Computed values

crystal; system; method; remark; result
amorphous SiO2 slab with an areal density of 4.1 OH per nm²; "etch step (*O)SiF3 + H2O(g) → *OH + SiF3(OH)(g) (H2O breaking the last Si-O back bond; once the site has reacted with 2 HF), at a site where one Si atom starts bonded to F at 1.56, F at 1.57, F at 1.57, O at 1.60 Å, 1.45 nm² cell"; ωB97M-V//r²SCAN+rVV10; "r2SCAN+rVV10 missed its lab check on barriers; one patch of a glass that a learned potential made; one site of one small amorphous model; the surface is metastable, as it has a lower form"; "activation barrier (from the adsorbed state) 1.24 eV; transition-state energy (relative to the separated reactants) 0.75 eV; reverse barrier (from the adsorbed products) 1.09 eV"
clean (110) surface of molybdenum; reaction HfCp(NMe2)3 → Hf(C5H5)(NMe2)2* + NMe2* (HfCp(NMe2)3 = (cyclopentadienyl)tris(dimethylamido)hafnium), 1.12 nm² cell; rev-vdW-DF2//r²SCAN+rVV10; "r2SCAN+rVV10 missed its lab check on barriers; crowded by its periodic images"; "activation barrier (from the adsorbed state) 0.56 eV; transition-state energy (relative to the separated reactants) -2.34 eV"
Si(100)-2×1:H, with a single H on every dimer atom; reaction MoO2Br2 → MoO2Br* + Br* (opening one of the surface's Si-Si bonds), 1.18 nm² cell; r²SCAN+rVV10; "this method missed its lab check on barriers; a lower path may exist"; "activation barrier (from the adsorbed state) 1.79 eV; transition-state energy (relative to the separated reactants) 1.33 eV"
amorphous Si3N4 film surface with NH2 and NH site densities of 4.3 and 4.3 nm⁻², respectively; reaction N-H* + SiMe2(NMe2)2 → N-SiMe2(NMe2)* + HNMe2 (SiMe2(NMe2)2 = bis(dimethylamino)dimethylsilane), 1.16 nm² cell; r²SCAN+rVV10; "this method missed its lab check on barriers; its edge-sharing tetrahedra may be unusually reactive; one patch of a glass that a learned potential made; the slab has a lower form"; "activation barrier (from the adsorbed state) 1.43 eV; transition-state energy (relative to the separated reactants) 0.68 eV"